Simulation summary

AM05 predicts that ordered Cs0.5K0.5Ag2Cl2I0.5Br0.5 (No. 6) (remark: doubtful) has a hole eff. mass (directional harmonic avg.) of 2.365 m0.